SevenNet-l3i5 (machine-learned potential) run on Co2InGe2 in P-3m1 finished: ΔH_f = -0.08 eV atom⁻¹
AM05 run on trigonal K3InNb2O8 in P-3m1, no. 164 (remark: doubtful: it includes the strain energy of another functional's geometry) finished: ΔH_f = -2.28 eV atom⁻¹